[r2SCAN] Ir6Ga5Al (space group Immm): resistivity–mean free path product along the worst axis = 19.9 ×10⁻¹⁶ Ω m²